DFT results

Formula & Symmetry & Case & Method & Work function φ [eV] \\
\hline
Zr2N & P42/mnm & (100) surface, 10.7 Å film & r2SCAN & 3.38 \\